Calculated properties

Within DFT (r2SCAN), F3Li2Rb in I4/mmm is found to have a heat of formation of -3.05 eV per atom.
PdS6Zr3 in R-3 was studied in DFT (r2SCAN), where its net spin moment equals 0.00 μ_B/atom.
Within r2SCAN, for one domain at 0 K, Br3Cl3Li4Na2 in Cm is found to have an absolute c-axis piezoelectric strain coefficient d33 of 89.1 pC/N.
Cs3MoN3 in C2/m (temperature: 300) was studied in Boltzmann equation in PET-MAD, on a structure that the potential relaxed and DFT didn't, where its off-diagonal fraction κOD/κL at 300 K (phonon Boltzmann transport, MLFF) equals 29 %, its four-phonon scattering fraction for heat-carrying phonons at 300 K (BTE, MLIP) equals 23 % and its κ-weighted median phonon MFP (MLIP, BTE, 300 K) equals 2.8 nm.
Within DFT (r2SCAN), H6IrLiSr in F-43m is found to have a mass per unit volume of 4.97 g/cm³, an E_compound − E_competing phases of -5 meV/atom and an energy of cohesion of 3.35 eV per atom.
When Al2HgS4 (Fd-3m) is measured, the density is 4.68 g/cm³ (spinel, metastable high-pressure phase, X-ray density). Within DFT (r2SCAN), spinel Al2HgS4 is found to have a mass per unit volume of 4.63 g/cm³, an E_compound − E_competing phases of 19 meV/atom and an energy of cohesion of 3.75 eV per atom.
Within DFT (r2SCAN), Ag2PdI6 in C2/m is found to have an ε∞ of 9.10.
CsPt2Se3 in R-3m was studied in r2SCAN+rVV10 (remark: without LO-TO splitting), where its highest optical phonon frequency at Γ equals 228 cm-1.
LiNbTe2 in P6_3/mmc was studied in r2SCAN, quasi-harmonic to first order, where its mean linear thermal expansion coefficient at 300 K from r2SCAN equals 16.2 10⁻⁶/K, its r²SCAN mean coefficient of linear thermal expansion (CLTE) between 300 and 1000 K equals 17.1 10⁻⁶/K and its average Grüneisen parameter at 300 K (r2SCAN) equals 1.46.
Within hybrid DFT (HSE06), BrOSb in Pbcm is found to have a computed direct band gap of 3.29 eV.
Ba2CaBr3Cl3 in P-62m was studied in DFT (r2SCAN), where its ε∞ equals 3.40.
PbSbTe in P4/nmm (spin-unpolarized) was studied in r2SCAN+rVV10, where its computed Eg equals 0.00 eV.
Ge3Ir2Se3 in R-3 was studied in r2SCAN+rVV10, where its volume equals 19.8 Å³/atom.
Sr6Si2NH in C2/m was studied in hybrid DFT (HSE06), where its computed Eg equals 0.99 eV.
Within DFT (r2SCAN), Cu2P2SSe in P2_1/m is found to have a net spin moment of 0.00 μ_B/atom.
Within PBEsol, quasi-harmonic to first order, B2Hf2Mo in P4/mbm is found to have an average linear thermal expansion coefficient at 300 K (PBEsol) of 5.9 10⁻⁶/K, an average linear thermal expansion coefficient from 300 to 1000 K calculated with PBEsol of 6.9 10⁻⁶/K and a Grüneisen γ (PBEsol, 300 K) of 1.46.
Cu2Li2NaP2 in P6_3mc was studied in r2SCAN, from the optical spectrum, where its free-carrier plasma frequency ωp equals 4.25 eV.
BaS4SnZn in I-4 was studied in vdW-DF-cx, where its net spin moment equals 0.00 μ_B/atom.
Ca2InPd in P4/mmm was studied in DFT (r2SCAN), where its net spin moment equals 0.00 μ_B/atom.
Within hybrid DFT (HSE06), BaH4NaRb in I4mm is found to have a computed Eg of 4.28 eV.
MgBe2Ta2N4 in R-3m was studied in hybrid DFT (HSE06), where its computed direct band gap equals 1.36 eV.
Within hybrid DFT (HSE06), InLaMo2O8 in P4/nnc is found to have a computed Eg of 3.67 eV.
Within DFT (r2SCAN), Cs8F48SbTa7 in R-3 is found to have a heat of formation of -3.42 eV per atom.
KMgN in P4/nmm was studied in hybrid DFT (HSE06), where its volume equals 16.1 Å³/atom.
Cl2OTa in C2/m was studied in r2SCAN+rVV10, where its mass per unit volume equals 5.59 g/cm³, its E_compound − E_competing phases equals -10 meV/atom and its energy of cohesion equals 5.61 eV per atom.
Mo2O6·H2O in P2_1 was studied in r2SCAN+rVV10, where its static relative permittivity equals 10.9.
Within DFT (r2SCAN), P2Rh2Sr in I4/mmm is found to have a solar absorptivity of a planar surface of 50 %, a plasmonic quality factor −ε1/ε2 at 532 nm of 0.00, a reflectance at 532 nm of 36 %, a visible light transmission (VLT) at 10 nm film thickness of 41 % and a ΔR between polarizations at 532 nm of 10 points.
NaO6ScTi2 in R3 was studied in hybrid DFT (HSE06), where its heat of formation equals -3.13 eV per atom.
C2Cs2N7Na3 in Fmm2 was studied in DFT (r2SCAN), where its static relative permittivity equals 8.8.
Within DFT-PBEsol, BiPdZn in F-43m is found to have a mass per unit volume of 10.13 g/cm³ and a N(EF) of 0.35 per eV per atom.
Within PBEsol, Reuss's bound at 300 K, perovskite H3PdSr is found to have a Reuss-averaged bulk modulus at 300 K (PBEsol) of 80 GPa.
Cs2LiPS4 in C2/c (temperature: 300, mass of: P, mass: 181.0) was studied in Boltzmann equation in r2SCAN, with P's mass set to 181, where its directionally averaged κL at 300 K from the r2SCAN phonon BTE with one element's mass altered equals 0.58 W/m·K, its r2SCAN Boltzmann-transport lattice thermal conductivity κl along the best-conducting direction at 300 K after mass substitution on one element equals 0.75 W/m·K, its r2SCAN BTE phonon thermal conductivity κph in the direction of poorest heat conduction at 300 K, with one element assigned a different mass equals 0.43 W/m·K, its ratio of maximum to minimum directional lattice thermal conductivity at 300 K from the Boltzmann transport equation with r2SCAN and an altered atomic mass for one element equals 1.77, its κ_lat (avg., isotopically pure, 300 K, r2SCAN-BTE, mass of one element modified) equals 0.59 W/m·K and its mean phonon Γ/ω at 300 K (r2SCAN BTE, atomic mass of one species altered) equals 4.9 %.